crystal & system & method & remark & q(E_F = E_VBM), GaN [e] & q (E_F at GaN CBM) [e] \\
\hline
V_N near the Si3N4/GaN(1-100) interface & depth 6.3 Å in GaN from interface 2, 4 Ga nearest neighbours & TASK & one site in one model; shallow levels aren't counted & 1 & -1 \\